Calculated properties

diamond (C), Be-Mg pair (Be_C–Mg_C), charge -1, spin 1/2, about Cs symmetry, nucleus: Mg with 1 Be at 1.91 Å and 8 C at 1.94 to 2.57 Å, part of the defect, 2.01 Å from the atom with the most spin / r²SCAN on HSE06 geometries / ²⁵Mg quadrupolar coupling constant CQ 16.8 MHz / Voronoi spin population of the atom 0.047 electrons
bare Ru(10-10), etch step HF(g) → F (on 1 Ru) + H (on 3 Ru) (HF breaking its H-F bond), 0.92 nm² cell / transition-state theory on RPBE//r²SCAN+rVV10 (remark: not checked against measurements; its electronic state is in doubt; r2SCAN+rVV10's magnetism here may be an artefact) / common logarithm of the reaction frequency per free site in s⁻¹ at 600 °C, gas supplied at 1 Torr 2.2
cubic ZrC (No. 225), Zn diffusion by exchange with a vacancy, substituting for C, as a complex with a vacant C site / optB86b-vdW on r²SCAN geometries (remark: not checked against measurements) / solute–vacancy binding enthalpy at 0 K (positive when the pair is bound) 0.09 eV
low-cristobalite SiO₂(101) carrying 4.9 single (Q³) SiOH groups per 100 Å², reaction Zn-O-H* + ZnEt2 → Zn-O-ZnEt* + C2H6 (next cycle's ligand exchange; following O-H* + ZnMe2 → O-ZnMe* + CH4 and then O-ZnMe* + H2O → O-Zn(OH)* + CH4; the grafted Zn is bonded to one O and one OH of the surface), simulation cell of area 1.63 nm² / HSE06-D3(BJ)//r²SCAN+rVV10 with a ωB97M-V cluster correction (remark: not checked against measurements; the reference surface relaxed to a lower form) / E(pre-reaction complex) − E(surface) − E(gas-phase reactant) -0.69 eV / energy of the separated products relative to the separated reactants -1.04 eV / ΔE_rxn from separated reactants to products still adsorbed on the surface -1.10 eV / volatile by-product desorption energy 0.06 eV
pre-reactive complex for gas-phase ligand exchange between Nb(CH₃)₃F₂ and Al(CH₃)₃ to form Nb(CH₃)₄F and Al(CH₃)₂F, singlet spin state / PW6B95-D3(BJ)//ωB97X-D3(BJ) (remark: not checked against measurements) / H − H(separated reactants) at 298 K -63.3 kJ/mol
Li+In co-substituted ZnO in the zinc blende structure (cation site fractions: Li 16.7%, In 16.7%), fully relaxed Zn₃₂Li₈In₈O₄₈ supercell, one special quasi-random structure / r²SCAN+rVV10 / effective coordination number of zinc 3.9 / mean bond length around Zn 1.965 Å / effective coordination number of indium 4.0 / mean bond length around In 2.059 Å / effective coordination number of lithium 3.9 / mean bond length around Li 1.961 Å
cluster of 3 Pt atoms on pristine, unpassivated wurtzite ZnO(101̄0), lowest-energy geometry found, no chemical reaction with the support / GGA-PBEsol (remark: the same calculation in r2SCAN+rVV10 missed its lab check; the intact adatom is only metastable; rests on an intact structure that is metastable against reacting with the surface; the flat form isn't level) / energy gain per atom on clustering of isolated adatoms (positive if clustering is favourable) 1.21 eV / dissociation energy for loss of one atom as an isolated adatom 2.43 eV
monoclinic InGaZnO₄ (No. 10), Ga-site Mn (Mn_Ga), Ga and Zn ordered in rows, charge -1, spin 5/2, about Cs symmetry, nucleus: Mn with 5 O at 2.06 to 2.27 Å, part of the defect and with the most spin / PBEsol on HSE06 geometries (remark: transition-metal guests' couplings missed their lab check; the orbital term is left out, and may be large) / isotropic ⁵⁵Mn HFC a_iso -118 MHz / A_aniso(⁵⁵Mn) (A∥ = A_iso + 2A_aniso) -0.66 MHz
4H-SiC (P63mc), N on C's site next to P on C's site, in its lowest form at each charge / DD-r²SCAN (remark: not checked against measurements) / lowest eigenvalue of the elastic dipole tensor in charge state 0 (positive for lattice expansion) 12.4 eV / median of the three elastic dipole tensor eigenvalues for the defect with charge 0 (positive when the crystal tends to expand) 14.2 eV / largest eigenvalue of the defect force-dipole tensor at charge 0 (positive when the defect expands the lattice) 20.0 eV
a-In–Ga–Zn–O with cation ratio In:Ga:Zn = 3:2:1, Ga atom (bonded to 4 O; 3.65 Å from the defect) at interstitial H (charge -1; as a hydroxyl; nearest metals Ga at 2.5 Å, In at 2.7 Å, In at 2.9 Å, In at 2.9 Å and In at 3.0 Å) / LAK on r²SCAN geometries (remark: such values missed their lab check; a learned potential made the glass; it may ionize in a larger cell; metals trap two of the electrons, and in HSE06 such forms are almost never as stable as charge +1; includes a lasting rearrangement of the glass) / C_Q(⁷¹Ga) -13.7 MHz
an O vacancy with added NH near the interface of amorphous HfO2 on amorphous InGaZn4O7, 0.2 Å into the amorphous HfO2 from interface 1 / r²SCAN (remark: one site in one model; the defect moves or rebonds away from this site; a lower structure may be missing; the passivant doesn't stay bonded at the defect; a nearby site is lower; a lower state of another sort isn't counted; includes a wider rearrangement of the stack; not checked against measurements) / binding energy EB relative to the NH radical in vacuum (electron chemical potential at the VBM of amorphous InGaZn₄O₇, positive means bound) 3.04 eV
reaction cyclo[C(CH2)CCHCHCH]* → cyclo[C(CH)CCHCHCH]* + H* on Si-terminated PtSi(011) (axes b < a < c) precovered with 15.8 Si per nm², A = 1.58 nm² / optB88-vdW//rev-vdW-DF2 (remark: not checked against measurements; the surface itself rearranges; the layer rearranges into a lower form than its reference; an adsorbed state may be short-lived; the search may have missed a lower arrangement of the layer) / reaction energy at infinite separation of the adsorbed species 0.18 eV
a-In–Ga–Zn–O with cation ratio In:Ga:Zn = 1:4:1, O atom (bonded to 2 In and 1 Ga; 3.60 Å from the defect) at interstitial H (charge -1; as a hydroxyl; nearest metals In at 2.4 Å, Ga at 2.5 Å, Ga at 2.7 Å, In at 2.8 Å and In at 2.8 Å) / LAK on r²SCAN geometries (remark: such values missed their lab check; a learned potential made the glass; metals trap two of the electrons, and in HSE06 such forms are almost never as stable as charge +1; includes a lasting rearrangement of the glass) / ¹⁷O C_Q 6.44 MHz
SiH3(NMe2) adsorbed on a free monolayer of MoSe2, molecular adsorption, coverage 0.66 nm⁻² / ωB97M-V//r²SCAN+rVV10 (remark: not checked against measurements) / adsorption energy, defined as E(adsorbate/surface) − E(surface) − E(free adsorbate) -0.55 eV
a free-standing (101) film of 6 cation layers cut from tetragonal (P42/nmc) Hf0.5Zr0.5O2, indexed on a 3.6 × 3.6 × 5.2 Å cell, Hf and Zr in alternate planes, 1×2 cell, bare, doped with 2 Y for Hf and 1 O vacancy per 90 Å² cell, dopants in the second cation layer at the face with the lower vacuum level before doping / one-shot HSE06 on r²SCAN+rVV10 orbitals and geometries (remark: not checked against measurements) / dopant solution energy (bixbyite Y₂O₃ consumed, monoclinic HfO₂ formed) -0.730 eV per Y
reaction Ir(EtCp)(chd)* → Ir(cyclo[CH2CHCHCHCHCH])(EtCp)* + H* on Ir(111) precovered with 1.2 (EtCp) per nm², 1.61 nm² cell, chd: 1,3-cyclohexadiene / harmonic transition-state theory on r²SCAN+rVV10//rev-vdW-DF2 (remark: the same calculation in rev-vdW-DF2 missed its lab check on clean surfaces' barriers; any barrier to entering the layer is left out; may be too fast, as any rise to the separated fragments isn't counted) / log10 of the reactive uptake coefficient at 300 °C, excluding site blocking by the layer -0.1